At the r²SCAN level, the (10-2) face of Ti3W (P2_1/m) shows a work function of 3.3 eV.
According to r²SCAN, the (10-11) face of kappa-Hf9W4Co (nonmagnetic calculation) has a work function of 3.9 eV.
At the r²SCAN level, the (211) face of V3Te (Pm-3n) shows a work function of 3.8 eV.
According to r²SCAN, the (51-1) face of Cu8Au2Si (C2/m) has a work function of 4.9 eV.
At the r²SCAN level, the (110) face of Heusler Co2FeGe shows a work function of 4.7 eV.
At the r2SCAN+rVV10 level, the (001) face of BaAg6Sn2 (P4/mmm) shows a work function of 2.4 eV.
According to r²SCAN, the (013) face of LaIrCu (Imma) has a work function of 2.9 eV.
According to r²SCAN, the (10-12) face of YPd3Ga2 (P6_3/mmc) has a work function of 3.7 eV.
At the r²SCAN level, the (100) face of MnPtZn2 (Pmmn) shows a work function of 4.7 eV.
According to r²SCAN, the (10-10) face of Ti2SiN (P6_3/mmc) has a work function of 3.6 eV.
At the r²SCAN level, the (111) face of CsWN2 (Fd-3m) shows a work function of 1.7 eV.
At the r²SCAN level, the (211) face of A15 Ti3Au shows a work function of 3.7 eV.